DFT results

According to PBEsol, Cl substituting for Te (site 2 of 3) in Cd6SeTe5 (C2) (1 in 15) has a lattice constant a of 7.589 Å, a lattice constant b of 4.503 Å, a lattice constant c of 20.44 Å, a mean distance from the doped site to its 4 nearest neighbours of 2.844 Å and a change in volume per atom of -0.257 %.

According to r²SCAN+D3(BJ), a Se dopant on a Cl site (Se_{Cl}) in NaO2Cl (C2/c, no. 15) (site fraction 1/6) has a substitution energy of -1.7 eV.

According to HSE06, Co substituting for Ag in LaAgSeTe (P21/c) (25% Co) has a lattice constant a of 6.802 Å, a lattice constant b of 7.976 Å, a lattice constant c of 7.853 Å, a mean distance from the doped site to its 5 nearest neighbours of 2.698 Å and a change in volume per atom of -1.435 %.

At the r²SCAN+D3(BJ)-ATM level, a Cu dopant on a Hf site (Cu_{Hf}) in orthorhombic-II hafnium oxide (site fraction 1/16) (remark: doubtful) shows a substitution energy of 11.9 eV.

According to PBEsol+DMFT, an Au dopant on an Al site (Au_{Al}) in nickel aluminate (I41/amd, no. 141) (site fraction 1/8) has a largest lasting moment of a d shell in the paramagnet of 1.914 μB and a largest instantaneous moment of a d shell of 1.941 μB.

At the PET-OMat-S (machine-learned potential) level, the (110) surface of Ti3FeIr2 (P4/mmm) (4.1 Å film) shows a surface energy of 2.0 J/m2.

According to HSE06, the (11-20) facet of HfTeH2 (R3m, no. 160) (thickness t = 7.1 Å) has a calculated smallest direct gap of 1.782 eV.

According to PBEsol, a neutral missing Sn atom (v_{Sn}) (site 2 of 3) in Sn3Ge8C3 (Cm, no. 8) (42-atom host supercell) has a mean outward shift of the defect site's first shell of neighbours of 0.361 Å and a largest shift of a host atom of 3.056 Å.

At the r²SCAN level, a Fe dopant on a Cu site (Fe_{Cu}) in ZrCuGa (Pnma, no. 62) (site fraction 1/8) shows a substitution energy of 0.7 eV.

According to LDA, RbTl2TaSe4 (I-42m) has a volume of 29 Å³/atom.

According to r²SCAN, the (010) facet of MnFeB2 (Amm2, no. 38) (thickness t = 7.2 Å) has a work function of 4.3 eV.

According to HSE06, the (110) surface of MnNiN2 (I-42d) (6.0 Å film) (remark: doubtful: it includes the strain energy of another functional's geometry) has a surface energy of 1.2 J/m2.

At the BEEF-vdW level, the (111) facet of MgGa3 (Pm-3m, no. 221) (thickness t = 11.9 Å) (remark: doubtful: it includes the strain energy of another functional's geometry) shows a surface energy of 0.5 J/m2.

According to HSE06, the (10-10) facet of ScPtNiGa (P63mc, no. 186) (thickness t = 14.4 Å) has a density of states within about 0.2 eV of the Fermi level of 0.468 states/eV per atom.

At the r²SCAN+D3(BJ) level, a neutral missing Na atom (v_{Na}) (site 1 of 2) in KNa2ScI6 (R3, no. 146) (30-atom supercell, elemental reference states) (remark: doubtful: it includes the strain energy of another functional's geometry) shows a defect formation energy of 3.8 eV.

According to HSE06, Ag8Cu (R-3, no. 148) (remark: doubtful: it includes the strain energy of another functional's geometry) has an energy of formation of 0.0 eV/atom.

According to PBEsol, neutral interstitial Bi (Bi_{i}) in La5Rh2Bi (Fmmm, no. 69) (32-atom host supercell) has a calculated gap between filled and empty levels of 0.000 eV.

At the WC level, A15 Nb3Ga (Pm-3n, no. 223) shows an energy of formation of -0.2 eV/atom.

According to r²SCAN+SOC, the (010) surface of Mg3PtPd (Cmcm) (15.9 Å film) has a work function of 2.8 eV.

At the HSE06 level, a Sn dopant on a Ti site (Sn_{Ti}) in C15 TiCr2 (site fraction 1/8) shows a density of states within about 0.4 eV of the Fermi level of 0.426 states/eV per atom.

At the HSE06 level, a Ni dopant on a Cu site (Ni_{Cu}) (site 1 of 4) in zeta-Cu10Sn3 (P63/m, no. 176) (site fraction 1/20) (remark: doubtful) shows a density of states within about 0.4 eV of the Fermi level of 0.188 states/eV per atom.

According to LDA, V3Ir5 (Amm2, no. 38) has a calculated band gap of 0.0 eV.

At the r²SCAN level, Ge5Si (C2/m, no. 12) shows an energy of formation of 0.0 eV/atom.

At the r²SCAN level, a neutral Zr-on-Nb antisite in ZrNbN2 (P63mc) (32-atom cell) shows a density of states within about 0.4 eV of the Fermi level of 0.359 states/eV per atom.

At the PET-OMat-S+D3(BJ) (machine-learned potential) level, AlPSiS (P3m1, no. 156) shows an elastic constant C44 of 15.04 GPa and a Poisson's ratio (Hill average) of 0.223.

According to PBEsol, In substituting for Si (4-fold site) in CoPdGe2Si2 (R3m) (1 in 8) has a density of states within about 0.4 eV of the Fermi level of 0.311 states/eV per atom.

According to r²SCAN+D3(BJ), Bi2Sb4S2Te7 (P3m1) has a lattice constant a of 4.231 Å and a lattice constant c of 30.32 Å.

According to r²SCAN+D4, a neutral missing Cu atom (v_{Cu}) in copper selenate (C2/c, no. 15) (36-atom host supercell) has a calculated widest gap near the Fermi level of 1.505 eV and a calculated gap between filled and empty levels of 0.000 eV.

At the r²SCAN+SOC level, the (10-10) facet of ScZnIn (P-62m, no. 189) (thickness t = 6.6 Å) shows a work function of 3.9 eV.

At the r²SCAN level, the (100) facet of Cu2Zn3 (Fdd2, no. 43) (thickness t = 8.7 Å) shows a mean distance to the nearest neighbour of 2.476 Å, a distance between the film's outermost nuclei of 7.091 Å and a shortest distance between two atoms of 2.464 Å.

At the LDA level, Pb substituting for In in InGaAl4Sb6 (Pm) (1 in 4) (remark: doubtful: it includes the strain energy of another functional's geometry) shows a substitution energy of 1.0 eV.

According to optB86b-vdW, the (001) surface of PdCuSn (I4/mmm) (20.3 Å film) (remark: doubtful: it includes the strain energy of another functional's geometry) has a surface energy of 1.0 J/m2.